First-principles data

ZrMoN2 (P-6m2)
functional: GGA-PBEsol
atomic volume: 10.7 Å³ per atom